Q: What does r2SCAN give for YNiBC (P4/nmm)?
A: The D<sub>calc</sub> is 5.88 g/cc, the ΔE vs. competing phases is -26 meV atom⁻¹, the cohesive energy per atom is 6.25 eV per atom and the DOS at E<sub>F</sub> is 0.17 per eV per atom.